Computed values

According to r²SCAN, a Zn atom (bonded to 4 O; 3.58 Å from the defect) at an O vacancy holding one H (charge +1; as H on metal; the missing O was bonded to 1 In, 1 Ga and 1 Zn; nearest metals Ga at 1.5 Å, Zn at 2.4 Å, In at 3.3 Å, Zn at 3.4 Å and Zn at 3.4 Å) in InGaZnO4 (amorphous, low density, 5.24 g/cm³) (remark: not checked against measurements; a learned potential made the glass; without the cell's charged background, about 0.2 eV higher per unit of positive charge; with the core hole its sign may differ) has an initial-state Zn 1s binding energy relative to the average for zinc in the defect-free film of 0.14 eV and a change in the atom's initial-state Zn 1s binding energy on introducing the defect of -0.10 eV.
According to r²SCAN, a Zn atom (neighbours O at 1.87, 1.91, 1.96 and 2.12 Å; nearest metal In at 3.01 Å; 2.76 Å from the defect) at interstitial H (charge +1; as a hydroxyl; nearest metals In at 2.5 Å, In at 2.6 Å, Zn at 2.8 Å, In at 3.1 Å and Ga at 3.3 Å) in amorphous In-Ga-Zn oxide (In:Ga:Zn = 10:1:1) (remark: not checked against measurements; a learned potential made the glass; without the cell's charged background, about 0.2 eV higher per unit of positive charge; with the core hole its sign may differ) has an initial-state Zn 1s binding energy relative to the average for zinc in the defect-free film of 0.28 eV and a change in the atom's initial-state Zn 1s binding energy on introducing the defect of 0.45 eV.
At the r²SCAN level, a Zn atom (neighbours O at 1.87, 1.94, 2.00 and 2.07 Å; nearest metal Zn at 3.02 Å; 2.45 Å from the defect) at interstitial H (charge +1; as a hydroxyl; nearest metals Zn at 2.3 Å, Zn at 2.4 Å, Zn at 2.5 Å, Zn at 2.7 Å and Zn at 3.0 Å) in a-GaZnO (Ga:Zn = 1:5) (remark: not checked against measurements; a learned potential made the glass; without the cell's charged background, about 0.2 eV higher per unit of positive charge; with the core hole its sign may differ) shows an initial-state Zn 1s binding energy relative to the average for zinc in the defect-free film of -0.14 eV and a change in the atom's initial-state Zn 1s binding energy on introducing the defect of 0.39 eV.
At the r²SCAN level, a Zn atom (bonded to 5 O; 2.67 Å from the defect) at interstitial H (charge +1; as a hydroxyl; nearest metals Ga at 2.4 Å, Zn at 2.7 Å, In at 2.7 Å, Ga at 2.8 Å and In at 3.0 Å) in a-InGaZnO (In:Ga:Zn = 1:2:1) (remark: not checked against measurements; a learned potential made the glass; without the cell's charged background, about 0.2 eV higher per unit of positive charge; with the core hole its sign may differ) shows an initial-state Zn 1s binding energy relative to the average for zinc in the defect-free film of -0.18 eV and a change in the atom's initial-state Zn 1s binding energy on introducing the defect of 0.38 eV.
At the r²SCAN level, a Zn atom (bonded to 4 O; 2.53 Å from the defect) at interstitial H (charge -1; as a hydroxyl; nearest metals Ga at 2.3 Å, Zn at 2.4 Å, Zn at 2.5 Å, Zn at 2.5 Å and In at 3.1 Å) in a-InGaZnO (In:Ga:Zn = 1:1:2) (remark: not checked against measurements; a learned potential made the glass; it may ionize in a larger cell; metals trap two of the electrons, and in HSE06 such forms are almost never as stable as charge +1; without the cell's charged background, about 0.2 eV higher per unit of positive charge; with the core hole its sign may differ) shows an initial-state Zn 1s binding energy relative to the average for zinc in the defect-free film of 0.93 eV and a change in the atom's initial-state Zn 1s binding energy on introducing the defect of 0.37 eV.
According to r²SCAN, a Zn atom (bonded to 4 O; 2.75 Å from the defect) at an O vacancy holding one H (charge -1; as H on metal; the missing O was bonded to 1 Ga and 2 Zn; nearest metals Zn at 2.0 Å, Zn at 2.0 Å, Ga at 2.1 Å, In at 2.6 Å and Ga at 3.3 Å) in a-InGaZnO (In:Ga:Zn = 5:1:3) (remark: not checked against measurements; a learned potential made the glass; metals trap two of the electrons, and in HSE06 such forms are almost never as stable as charge +1; without the cell's charged background, about 0.2 eV higher per unit of positive charge; with the core hole its sign may differ) has an initial-state Zn 1s binding energy relative to the average for zinc in the defect-free film of 0.57 eV and a change in the atom's initial-state Zn 1s binding energy on introducing the defect of 0.01 eV.
According to r²SCAN, a Zn atom (bonded to 4 O; 3.43 Å from the defect) at an O vacancy holding one H (charge +1; as H on metal; the missing O was bonded to 1 Ga and 3 Zn; nearest metals Zn at 1.8 Å, Zn at 1.9 Å, Zn at 2.3 Å, Ga at 2.8 Å and Zn at 3.3 Å) in amorphous In-Ga-Zn oxide (In:Ga:Zn = 1:3:6) (remark: not checked against measurements; a learned potential made the glass; without the cell's charged background, about 0.2 eV higher per unit of positive charge; with the core hole its sign may differ) has an initial-state Zn 1s binding energy relative to the average for zinc in the defect-free film of 0.00 eV and a change in the atom's initial-state Zn 1s binding energy on introducing the defect of 0.08 eV.
According to r²SCAN, a Zn atom (bonded to 5 O; to 4 O without the defect; 2.68 Å from the defect) at interstitial H (charge -1; as a hydroxyl; nearest metals Zn at 2.0 Å, Zn at 2.2 Å, Zn at 2.6 Å, In at 2.6 Å and Zn at 2.7 Å) in amorphous In-Zn oxide (In:Zn = 1:3) (remark: not checked against measurements; a learned potential made the glass; it may ionize in a larger cell; metals trap two of the electrons, and in HSE06 such forms are almost never as stable as charge +1; without the cell's charged background, about 0.2 eV higher per unit of positive charge; with the core hole its sign may differ) has an initial-state Zn 1s binding energy relative to the average for zinc in the defect-free film of -0.02 eV and a change in the atom's initial-state Zn 1s binding energy on introducing the defect of -0.18 eV.